First-principles data

Q: What does HISS give for a Ga vacancy near the interface of amorphous Al2O3 on β-Ga2O3(-201) (depth 2.3 Å in β-Ga2O3 (from interface 1)) (remark: one site in one model; shallow levels aren't counted; includes a wider rearrangement of the stack)?
A: The stable charge state q for EF at valence-band maximum of β-Ga2O3 is 2 e and the stable defect charge with Fermi energy at the conduction band bottom of β-Ga2O3 is -3 e.

Task: estimate the r2SCAN result for Mo diffusing by the vacancy mechanism in Ni2Si (dinickel silicide) [Pnma] (Ni-site species + V_Ni pair, cell setting with b < a < c) (remark: not checked against measurements).
Answer: binding energy of the solute–vacancy pair (positive values mean binding) 0.17 eV